Calculations on CdZn4 [P-3m1] with r2SCAN meta-GGA yield a formation energy of 0.1 eV/atom. Calculations on BiAu3I6 [P312] with r2SCAN meta-GGA yield an electronic permittivity by r2SCAN of 6.06.